Computed values

Formula	Space group	System	Functional	Remark	A_iso(²⁹Si) [MHz]	²⁹Si anisotropic hyperfine parameter b (with A∥ = a + 2b) [MHz]
diamond cubic Si	Fd-3m	interstitial Pt, charge +1, spin 1/2, about C2h symmetry, nucleus: Si with 4 Si at 2.32 to 2.37 Å, 3.91 Å from the atom with the most spin, mean of 4 alike	PBEsol on HSE06 geometries	probably depends on the cell's size; the isotropic part lacks core polarization	-0.99	-1.76